When an O vacancy near the interface of amorphous Al2O3 on amorphous InGaZnO4 (2.5 Å into the amorphous InGaZnO4 from interface 2) is calculated with HSE06 (remark: one site in one model; one charge is only metastable; the glass itself may hold the carrier; a nearby site is lower; a lower state of another sort isn't counted; a lower structure may be missing; this method missed its lab check), the (+2/+1) charge transition level above the a-InGaZnO4 VBM is 3.24 eV.

We ran HSE06 on model 2 of the a-SiO2/a-InGaZnO4 interface with a nearby O vacancy and added N (3.2 Å deep in a-InGaZnO4, measured from interface 1) (remark: one site in one model; this method missed its lab check) and found that its (+1/-1) charge transition level above the a-InGaZnO4 VBM is 1.24 eV.